First-principles data

Within r2SCAN+rVV10, the etch step (*Si)2(*SiI)SiI + HI(g) → (*Si)(*SiI)SiI2 + *SiH (HI breaking the Si-Si back bond) on Si(100)-(2×1):I with one I per dimer atom (simulation box with 1.18 nm² in-plane area) (remark: includes the strain of a crowded layer) is found to have a ZPE(TS) − ZPE(adsorbed reactant) of -0.03 eV, a ΔZPE (separated reactants → TS) of -0.02 eV, a zero-point vibrational energy (ZPVE) correction to the pre-reaction adsorption energy of 0.02 eV and a zero-point energy difference, product minus isolated reactants of 0.07 eV.

Within r2SCAN+rVV10, the etch step (*Ge)2(*SiH)GeH + H2O2(g) → (*Ge)(*SiH)GeH(OH) + *Ge(OH) (H2O2 breaking the Ge-Ge back bond) on (100)-(2×1) Si0.5Ge0.5 with one H on each dimer atom (periodic surface cell, 1.22 nm² in area) (remark: a structure isn't fully relaxed; one random arrangement of the alloy; other bonds change too; the etchant has already bound at the start; the saddle may be that of another motion) is found to have a zero-point correction to the activation barrier (from an intermediate) of -0.08 eV and a ΔZPE of the transition state relative to the separated reactants of -0.03 eV.

The reaction O-H* + (O)2GaMe* → (O)3Ga* + CH4 (later ligand exchange; following O-H* + GaMe3 → O-GaMe2* + CH4 and then O-H* + O-GaMe2* → (O)2GaMe* + CH4; the grafted Ga is bonded to two O of the surface) on amorphous SiO2 surface with an OH density of 4.1 nm⁻² (slab model with a 1.45 nm² lateral cell) was studied in r2SCAN+rVV10 (remark: one patch of a glass that a learned potential made), where its ΔZPE‡ equals -0.12 eV.